{"formula": "AgSnF8", "sg": "C2, No. 5", "xc": "r2SCAN meta-GGA", "volume [Å³ per atom]": 13}
{"formula": "Al2SiO5", "sg": "C2/c, No. 15", "xc": "DFT (PBE)", "compression modulus [GPa]": 227, "experimental value": "Al2SiO5 (sillimanite, Pnma): bulk modulus 175.1 GPa (single crystal, Voigt average from single-crystal constants, Brillouin scattering)"}
{"formula": "NaLi3(SO4)2", "sg": "P2, No. 3", "xc": "HSE06 hybrid DFT", "calculated VBM–CBM gap [eV]": 7.7}
{"formula": "BaSeO4", "sg": "Pnma", "xc": "evGW0 from r²SCAN", "smallest direct gap from eigenvalue self-consistent GW0 [eV]": 7.95}
{"formula": "beta-hafnium nitride chloride", "xc": "r²SCAN+D4", "D_calc [g/cm3]": 7.35, "formation energy with respect to competing phases [meV/atom]": -158}
{"formula": "bismuth copper oxytelluride (BiCuOTe)", "sg": "P4/nmm, No. 129", "case": "compare: mixture", "xc": "DFT-LDA", "DFT-LDA atomic volume [Å³ per atom]": 18.49, "E_f (LDA) [eV atom⁻¹]": -0.662}
{"formula": "silica (SiO2)", "sg": "R32, No. 155", "xc": "r²SCAN0", "calculated VBM–CBM gap [eV]": 8.7, "experimental value": "SiO2 (quartz, P3121): band gap 9.0 eV (approximate)"}
{"formula": "cotunnite-type strontium hydride", "sg": "Pnma, No. 62", "xc": "an optimally tuned hybrid with spin-orbit coupling", "calculated VBM–CBM gap [eV]": 5.3}
{"formula": "nitrate radical (NO3)", "sg": "Cmme, No. 67", "xc": "r²SCAN+D4", "ΔEf [eV atom⁻¹]": 0.0}
{"formula": "CsNiSn2O6", "sg": "C2/m, No. 12", "xc": "r2SCAN meta-GGA", "D_calc [g/cm3]": 4.90, "formation energy with respect to competing phases [meV/atom]": 26, "atomization energy per atom [eV atom⁻¹]": 4.52}
{"formula": "Cs2CoPdF6", "sg": "I4/mmm, No. 139", "case": "transition: Curie", "xc": "PBE+U linear response, mean field", "mean-field Curie temperature from linear-response theory [K]": 460}
{"formula": "Y2ScAs2", "sg": "P4/mbm, No. 127", "xc": "r2SCAN meta-GGA", "ΔEf [eV atom⁻¹]": -1.4}
{"formula": "Sr2MnInO5", "sg": "Ima2, No. 46", "xc": "r²SCAN+U", "highest magnetic moment on any atom [μB]": 3.20, "μ0M [T]": 0.00, "energy by which FM order is favored over the best competing order [meV per magnetic atom]": -59}
{"formula": "dreyerite (bismuth vanadate)", "xc": "r²SCAN+U", "calculated VBM–CBM gap [eV]": 2.9}
{"formula": "CrSiO3(OH)", "sg": "Pm, No. 6", "xc": "r2SCAN meta-GGA", "calculated smallest direct gap [eV]": 2.99}
{"formula": "NaRuB2O6", "sg": "P21, No. 4", "xc": "r2SCAN meta-GGA", "ΔE_rxn for sulfiding with H2S [eV per H₂S]": -3.25}